formula  symmetry  system  method  ionization potential (IP) [eV]
(010)-oriented orthorhombic HLa2LiO3 surface  Immm, #71  slab thickness = 7.5 Å  r²SCAN  4.53
(110)-oriented tetragonal OSeZn2 surface  I-42d, #122  slab thickness = 5.4 Å  SG4  5.56